Simulation summary

Crystal	Symmetry	Case	Functional	Result
LiCaGaN2	P21/c	Co substituting for Li, 12.5% Co	r2SCAN	a 5.811 Å; unit cell dimension b 6.899 Å; c-axis length 5.876 Å; mean dopant–neighbour distance over the 7 closest atoms 2.329 Å; change in average atomic volume 0.551 %
orthorhombic CuFeCoGe₂	Pmma	-	r2SCAN	a 4.904 Å; unit cell dimension b 3.875 Å; c-axis length 6.600 Å
monoclinic K₂PbHfSe₄	P2/m	niobium-on-hafnium substitution, 1-in-4 replacement	r2SCAN	a 7.439 Å; unit cell dimension b 4.109 Å; c-axis length 7.861 Å; mean dopant–neighbour distance over the 6 closest atoms 2.706 Å; change in average atomic volume -0.517 %
monoclinic WMo₃Se₇Te	Pm	-	r2SCAN+D3(BJ)	a 5.761 Å; unit cell dimension b 3.328 Å; c-axis length 13.23 Å